DFT results

formula; space group; system; functional; remark; result
yttrium boride (YB); R-3m; (01-18) surface; r2SCAN+D4; -; γ_surf 1.27 J/m2
Cu2GeSe2S; Cc; -; the study of doping limits (r2SCAN, against HSE06's band edges); -; "p-type Fermi-level pinning energy above the valence-band maximum -0.42 eV; E_CBM − E_pin for n-type doping 0.04 eV; lower of the two doping limits, each measured into the gap from its band edge -0.42 eV"
RuN2 (ruthenium dinitride); Pnnm; (101) surface; r2SCAN meta-GGA; -; γ_surf 1.19 J/m2
AlSbI6; P21/m; (10-1) surface; r2SCAN+rVV10; perhaps lowered by a distortion; γ_surf 0.07 J/m2
Y4Te2Se; R-3m; -; r2SCAN meta-GGA; -; volume 29.0 Å³/atom
Mg4Ir7Ge6; Im-3m; -; r2SCAN meta-GGA; -; net magnetization 0.00 μB per atom
rock-salt yttrium monotelluride; Fm-3m; -; r2SCAN+rVV10; -; "crystal density 6.20 g/cm3; crystal binding energy relative to isolated atoms 4.95 eV atom⁻¹; D(EF) 0.564 per eV per atom"
Li2GeS3 (lithium metathiogermanate); Cmc21; -; r2SCAN meta-GGA; -; B0 29 GPa
yttrium zirconium oxide (Y3ZrO); Pm-3m; no spin; r2SCAN+rVV10; -; "crystal density 5.53 g/cm3; crystal binding energy relative to isolated atoms 5.54 eV atom⁻¹; D(EF) 1.117 per eV per atom"
intermetallic Ba5In4Bi5; P4nc; (001) surface; r2SCAN meta-GGA; -; r²SCAN adsorption energy E_ads of molecularly adsorbed H2O -0.75 eV
sodium thallium telluride (NaTlTe); P4/nmm; -; HSE06 hybrid DFT; -; calculated VBM–CBM gap 1.69 eV
gold aluminum nitride (AuAl35N36); P3m1; -; HSE06 hybrid DFT; -; calculated VBM–CBM gap 0.00 eV
La3Pd4In7; C2/m; -; r2SCAN+rVV10; -; heat of formation -0.76 eV atom⁻¹
intermetallic SrRhPtSn2; P4/nmm; (111) surface; r2SCAN meta-GGA; -; γ_surf 1.07 J/m2
bismuth titanium oxide (Bi2TiO5); Cmc21; -; HSE06 hybrid DFT; -; calculated VBM–CBM gap 3.89 eV
sodium aluminum telluride (Na3AlTe3); P21/c; -; HSE06 hybrid DFT; -; "calculated direct band gap 3.00 eV; calculated energy gap including spin-orbit interaction 2.79 eV"